Calculated properties

compound	system	method	remark	result
reaction CH3OH* → CH3* + OH* on Ru(0001) precovered with 1.3 dmbd per nm²	1.59 nm² cell, dmbd: 2,3-dimethylbutadiene	optB88-vdW//rev-vdW-DF2	not checked against measurements	ΔE$_{rxn}$ (species adsorbed separately) -0.75 eV
reaction Ti(N(CH3)2)2Cl2* + SiH3* → Ti(N(CH3)2)2Cl* + SiH3Cl* on Si-terminated C49-TiSi2(021) (axes a < c < b)	-	RPBE//rev-vdW-DF2	this method puts whole depositions too far uphill	ΔE$_{rxn}$ (species adsorbed separately) 0.68 eV
InGaZnO$_{4}$ with an amorphous structure	reaction Ga-O + HCl → Ga-Cl + H-O of one molecule with one Ga-O bond, one representative 1.92 Å bond, the attacked gallium having 5 O neighbours and the leaving O having 1 Ga, 2 Zn and 1 In neighbours at 102°, 105° and 109° from the bond	PBE0-D3(BJ) on r²SCAN+rVV10 geometries	the same calculation in r2SCAN+rVV10 missed its lab check on reaction energies; a learned potential made the glass; other bonds change too; the search is unsure in glasses with a metal; the molecule falls apart with no barrier; the attacked bond doesn't fully break; includes a lasting rearrangement of the glass	energy of the product minus that of the free molecule plus the empty glass 1.05 eV
elementary step CCHCC* → CHCC* + C* on the Al/Cu-terminated (101) surface of θ-CuAl$_{2}$	-	r²SCAN+rVV10//rev-vdW-DF2	not checked against measurements; the surface itself rearranges	ΔE$_{rxn}$ (species adsorbed separately) -0.10 eV
reaction ZrCpCl3* + Al(CH3)3* → Al(CH3)3Cl* + ZrCpCl2* on Al-terminated D023-ZrAl3(110)	-	optB88-vdW//rev-vdW-DF2	this method puts whole depositions too far uphill	ΔE$_{rxn}$ (species adsorbed separately) 0.08 eV
the reaction Al(CH3CH(CH2)CH3)Cl2* → Al(CH3CH(CH2)CH3)Cl* + Cl* on Al/Ru-terminated RuAl(110)	-	RPBE//rev-vdW-DF2	this method puts whole depositions too far uphill	ΔE$_{rxn}$ (species adsorbed separately) 0.16 eV
Zn(C$_{2}$H$_{5}$)$_{2}$* dissociation into Zn(C$_{2}$H$_{5}$)* and C$_{2}$H$_{5}$* on Ni(111)	-	RPBE//rev-vdW-DF2	this method puts whole depositions too far uphill	ΔE$_{rxn}$ (species adsorbed separately) -1.03 eV
Si$_{4}$O$_{5}$N$_{2}$ with an amorphous structure	reaction Si-N + H2 → Si-H + H-N of one molecule with one Si-N bond, one typical site, r(Si–N) = 1.74 Å, CN of attacked Si = 2 O + 2 N, CN of leaving N = 3 Si, θ(Si–N–Si) = 115°, 126° from the reacting bond	r²SCAN on r²SCAN+rVV10 geometries	the same calculation in r2SCAN+rVV10 missed its lab check on reaction energies; a learned potential made the glass	energy of the product minus that of the free molecule plus the empty glass 0.95 eV
SiH$_{2}$I$_{2}$* dissociation to SiHI$_{2}$* and H* on the Ni/Si-terminated NiSi(111) surface at a preadsorbed CO coverage of 8.6 nm⁻²	surface cell area 1.16 nm²	optB88-vdW//rev-vdW-DF2	not checked against measurements; the surface itself rearranges; it may split as it lands; the layer rearranges into a higher form than its reference, and a lower one may exist	ΔE$_{rxn}$ (species adsorbed separately) 0.40 eV
N$_{2}$H$_{4}$* → NH$_{2}$NH* + H* on Mo(321) precovered with 12.6 NH/nm²	surface cell area 1.11 nm²	r²SCAN+rVV10//rev-vdW-DF2	not checked against measurements	ΔE$_{rxn}$ (species adsorbed separately) -1.35 eV
the reaction CHCHCCH(O)CH2CH2CC* + O* → CHCHCCH(O)CH2CHCC* + OH* on Rh(100)	-	rev-vdW-DF2	not checked against measurements	ΔE$_{rxn}$ (species adsorbed separately) 0.55 eV
surface step Si$_{2}$H$_{6}$* + I* → SiH$_{3}$SiH$_{2}$* + HI* on the Si-terminated Mo$_{3}$Si(110) surface carrying 5.9 preadsorbed I per nm²	surface cell area 1.35 nm²	optB88-vdW//rev-vdW-DF2	not checked against measurements; it may split as it lands	ΔE$_{rxn}$ (species adsorbed separately) 0.29 eV
the reaction SiF* + H* → HF* + Si* on Ir(100)	-	rev-vdW-DF2	not checked against measurements	ΔE$_{rxn}$ (species adsorbed separately) 2.15 eV
amorphous SiO$_{2}$ (densified)	reaction Si-O + HCl → Si-Cl + H-O of one molecule with one Si-O bond, attack on Si bonded to 4 O, cleaving one 1.65 Å bond to O that bridges 2 Si at 123°, site chosen for low product energy	r²SCAN+rVV10	this method missed its lab check on reaction energies; the glass is a bond-switching model	energy of the product minus that of the free molecule plus the empty glass -0.31 eV
reaction NH* → H* + N* on Al/Co-terminated CoAl(110) precovered with 6.6 Al(CH3) per nm²	surface cell area 0.91 nm²	rev-vdW-DF2	not checked against measurements; an adsorbed state may be short-lived	ΔE$_{rxn}$ (species adsorbed separately) 0.38 eV
surface reaction CH$_{3}$NH$_{2}$* → CH$_{3}$* + NH$_{2}$* on tetragonal MoSi$_{2}$(110) (Mo/Si termination)	-	rev-vdW-DF2	not checked against measurements	ΔE$_{rxn}$ (species adsorbed separately) -0.15 eV
otherwise clean Si$_{0.5}$Ge$_{0.5}$(001)-(2×1) coherently strained to Si (−2.0% strain)	reaction SH* → S* + H* (decomposition of an adsorbed fragment; the group's H moves to a surface Si atom that is two bonds from its site) at the two atoms of one dimer (Si-SH and Si-H), 2.36 nm² surface cell	rev-vdW-DF2//r²SCAN+rVV10	not checked against measurements; one random arrangement of the alloy; the reference surface relaxed to a lower form	energy change of the reaction 0.18 eV; energy of reaction to the product, lowest-energy site found -0.33 eV
NH$_{2}$/NH-terminated β-Si$_{3}$N$_{4}$(0001) (6.0 and 6.0 nm⁻², respectively)	reaction Al-N-H* + TaCl5 → Al-N-TaCl4* + HCl (next cycle's ligand exchange; following N-H* + AlMe3 → N-AlMe2* + CH4 and then N-AlMe2* + NH3 → N-AlMe(NH2)* + CH4 and then N-AlMe(NH2)* + NH3 → N-Al(NH2)2* + CH4; the grafted Al is bonded to one N and two NH2 of the surface), 1.50 nm² supercell	RPBE//r²SCAN+rVV10	not checked against measurements	energy of reaction ΔE$_{r}$ (reactants and products both separated) -0.08 eV; E(separated products) − E(separated reactants) at the best site found -0.62 eV; energy change on going from infinitely separated reactants to surface-bound products, before any desorb -0.15 eV; desorption energy E$_{des}$ of the gaseous product 0.08 eV
Si(100)-(2×1):Cl with one Cl on each dimer atom	etch step (*Si)SiCl3 + *Si-Cl → *Si-*Si + SiCl4(g) (SiCl4 leaving, with a neighbour's Cl; once the site has reacted with 2 Cl2), 1.18 nm² surface cell	HSE06-D3(BJ)//r²SCAN+rVV10	not checked against measurements; includes the strain of a crowded layer; the atom is taken from another neighbour than the equation's	reaction energy to separated products at the most favorable site found -0.73 eV
Ge(100)-2×1 with each dimer capped by one OH and one H and all OH aligned along one side of the row	etch step (*Ge)2(*GeH)Ge(OH) + HBr(g) → (*Ge)(*GeH)GeBr(OH) + *GeH (HBr breaking the Ge-Ge back bond), reactive Ge, pre-reaction bond lengths O 1.80, Ge 2.44, Ge 2.45, Ge 2.52 Å, 2.44 Å bond broken, 1.28 nm² supercell	RPBE//r²SCAN+rVV10	not checked against measurements	E$_{rxn}$ (product minus isolated reactants) 0.20 eV
bond scission in CHC* yielding C2* + H* on Si-terminated NbSi$_{2}$(10-12) after adsorption of an additional 11.7 Si atoms nm⁻²	surface cell area 1.53 nm²	RPBE//rev-vdW-DF2	not checked against measurements; the surface itself rearranges; the layer rearranges into a lower form than its reference; the layer has a lower arrangement that the search missed	ΔE$_{rxn}$ (species adsorbed separately) 0.32 eV
the reaction CH3CCHC(CH2)O* → CH2CCHC(CH2)O* + H* on Al/Cu-terminated η2-CuAl(001) (axes b < c < a)	-	optB88-vdW//rev-vdW-DF2	not checked against measurements	ΔE$_{rxn}$ (species adsorbed separately) 0.35 eV
CaMgSi$_{2}$O$_{6}$ with an amorphous structure	reaction Ca-O + H2 → Ca-H + H-O of one molecule with one Ca-O bond, typical Ca–O bond of 2.47 Å, with 5 O around the attacked Ca and 1 Si, 2 Mg and 1 Ca on the leaving O, at angles of 92°, 97° and 117° to the bond	PBE0-D3(BJ) on r²SCAN+rVV10 geometries	the same calculation in r2SCAN+rVV10 missed its lab check on reaction energies; a learned potential made the glass; other bonds change too; the search is unsure in glasses with a metal; includes a lasting rearrangement of the glass	energy of the product minus that of the free molecule plus the empty glass 2.09 eV
reaction Hf(MeCp)2* + H* → Hf(MeCp)* + MeCpH* on Hf/N-terminated HfN(100)	MeCpH: 1-methylcyclopentadiene	RPBE//rev-vdW-DF2	this method puts whole depositions too far uphill	ΔE$_{rxn}$ (species adsorbed separately) 0.56 eV